DFT results

Q: What does DD-PBE0 on HSE06 geometries give for Fe on Ga's site in wurtzite GaN (P63mc) (charge 0, spin 5/2, about C3v symmetry, nucleus: Ga with 4 N at 1.95 Å, 3.18 Å from the atom with the most spin, mean of 3 alike)?
A: The C_Q(⁶⁹Ga) is 2.25 MHz and the N↑ − N↓ in the atom's Voronoi cell is 0.009 electrons.